Calculated properties

HSE06@PBE predicts that MoWO6 in Pm has a theoretical band gap Eg of 2.96 eV.
r2SCAN gives Zr2SrBaO6 in Amm2 (starting from the Amm2 structure) a theoretical band gap Eg of 3.76 eV.
PBEsol gives TiZrRuN3 in P3m1 (lattice parameters set to HfZrTiN3 values) a theoretical band gap Eg of 0.00 eV.
PBE gives PbCdLa2 in Amm2 a theoretical band gap Eg of 0.00 eV.
r2SCAN+rVV10 gives HfSc2BaO6 in P4/mmm a theoretical band gap Eg of 1.95 eV.
PBE predicts that In3AlPSb3 in Pmm2 (on the lattice of In3AlAsSb3) has a theoretical band gap Eg of 0.00 eV.
PBE predicts that SnTiSr2O6 in Fm-3m (at 3 GPa) has a theoretical band gap Eg of 3.12 eV.
PBE predicts that SnZrSr2O6 in P4/mmm has a theoretical band gap Eg of 2.48 eV.